{"compound": "tetragonal AlZnCu2Se4", "space_group": "I-42m", "method": "r2SCAN meta-GGA", "modulus of rigidity [GPa]": 23.5, "modulus of elasticity in tension [GPa]": 63.5, "negative ratio of transverse to axial strain": 0.35, "theoretical density [g/cm^3]": 5.15, "bulk modulus (K) [GPa]": 70.2, "elastic anisotropy (universal index)": 0.86}
{"compound": "monoclinic Cd2CaRb2Te4", "space_group": "C2/m", "method": "r²SCAN+rVV10", "shortest Cd–Te bond length [Å]": 2.76, "shortest Ca–Te bond length [Å]": 3.16, "shortest Rb–Te bond length [Å]": 3.73}
{"compound": "Y4InGa3", "space_group": "Pmm2", "method": "r2SCAN meta-GGA", "Y 4d electron count per atom (filled states)": 1.9, "centroid of the occupied Y 4d PDOS (EF = 0) [eV]": -1.53, "In 5s electron count per atom (filled states)": 1.1, "centroid of the occupied In 5s PDOS (EF = 0) [eV]": -5.73, "In 5p electron count per atom (filled states)": 2.4, "centroid of the occupied In 5p PDOS (EF = 0) [eV]": -1.89}
{"compound": "YPaSe4", "space_group": "C2/m", "method": "r²SCAN+rVV10", "mean Bader charge on yttrium atoms [e]": 1.96, "mean Bader charge on protactinium atoms [e]": 2.17, "mean Bader charge on selenium atoms [e]": -1.03}
{"compound": "cubic Pt2Zr4O", "space_group": "Fd-3m", "method": "r2SCAN meta-GGA", "ε2^inter(3 eV)": 15, "ε2^inter(5 eV)": 9.4}
{"compound": "monoclinic Pd2Ni2Hf3As4", "space_group": "Pm", "method": "r2SCAN meta-GGA", "Hf 5d contribution to N(EF) in states per eV per Hf atom": 0.14, "Ni 3d contribution to N(EF) in states per eV per Ni atom": 0.13, "Pd 4d contribution to N(EF) in states per eV per Pd atom": 0.046, "As 4s contribution to N(EF) in states per eV per As atom": 0.004, "As 4p contribution to N(EF) in states per eV per As atom": 0.052}
{"compound": "Sr2NiRhO6", "space_group": "I4/m", "method": "HSE06 hybrid DFT", "theoretical VBM–CBM gap [eV]": 1.27}
{"compound": "orthorhombic HfNiSr2S5", "space_group": "Cmc2_1", "method": "r2SCAN meta-GGA", "effective electron mass in the a direction [m_e]": 0.81, "electron effective mass along the c axis [m_e]": 3.0, "effective mass of electrons along the crystallographic b axis [m_e]": 9.7}
{"compound": "LuRhF7", "space_group": "P21", "method": "r2SCAN meta-GGA", "theoretical VBM–CBM gap [eV]": 0.47}
{"compound": "monoclinic CoZn2AsO6", "space_group": "C2/c", "method": "r²SCAN+U", "formation energy relative to the convex hull [meV/atom]": 25, "theoretical density [g/cm^3]": 5.93}
{"compound": "orthorhombic InPO4", "space_group": "Pnma", "method": "r²SCAN + spin-orbit coupling", "energy separation of the spin-split valence bands [meV]": 0.00, "valence-band spin-splitting coefficient α [eV Å]": 0.00, "energy separation of the spin-split conduction bands [meV]": 0.00, "conduction-band spin-splitting constant α [eV Å]": 0.00}
{"compound": "tetragonal Zn4Cu8Ba", "space_group": "I4/mmm", "method": "r2SCAN meta-GGA", "Drude plasma frequency [eV]": 5.36, "r.m.s. Fermi speed [×10⁵ m/s]": 5.88, "product of resistivity and mean free path [×10⁻¹⁶ Ω m²]": 11.4, "lowest free-carrier plasma energy [eV]": 5.13, "maximum plasma frequency [eV]": 5.47, "ρ × λ (best axis) [×10⁻¹⁶ Ω m²]": 11.1}